{"formula": "RhPdNiAl", "sg": "F-43m", "case": "(110) surface, 6.3 Å film", "xc": "TM", "net magnetic moment μ [μ_B/atom]": 0.3}